DFT results

[r2SCAN] LaFCl₂ (R3m) (remark: doubtful: it includes the strain energy of another functional's geometry): formation energy from the elements = -3.3 eV/atom
[r2SCAN] PbNi₂F₆ (P-31m): formation energy from the elements = -2.4 eV/atom
[optPBE-vdW] MoCr₄Zn (F-43m): formation energy from the elements = 0.1 eV/atom
[r2SCAN] In₂Al₄As₃Bi₃ (P3m1): formation energy from the elements = -0.2 eV/atom
[MACE-MPA-0 (machine-learned potential)] Fe2CoPd (P-6m2): formation energy from the elements = 0.1 eV/atom
[PBEsol] Hf₄NbWN₆ (Amm2): formation energy from the elements = -1.5 eV/atom
[PET-MAD-S 1.6 (machine-learned potential)] Nb₂MoPt (P4/mmm): formation energy from the elements = -0.4 eV/atom
[PBEsol] Zr₃Pt₂NiGe₃ (P3m1): formation energy from the elements = -1.0 eV/atom
[SOGGA] ordered TiSnS₀.₅Se₃.₅ (P3m1) (remark: doubtful: it includes the strain energy of another functional's geometry): formation energy from the elements = -0.5 eV/atom
[MACE-MPA-0 (machine-learned potential)] Ta₂WCo₉ (R3m): formation energy from the elements = -0.2 eV/atom
[r2SCAN] ScKS₂O₈ (C2/m): formation energy from the elements = -2.3 eV/atom
[SOGGA] MgAg₂SnS₄ (P-42m): formation energy from the elements = -0.5 eV/atom
[SevenNet-l3i5 (machine-learned potential)] TaCo₃ (R-3m): formation energy from the elements = -0.3 eV/atom
[PBEsol] ZrAlNi₆ (P4/mmm): formation energy from the elements = -0.5 eV/atom
[r2SCAN] W₃Pt₂Ni (P4/mmm): formation energy from the elements = -0.1 eV/atom
[LDA] GeAsS3 (C2/m): formation energy from the elements = -0.3 eV/atom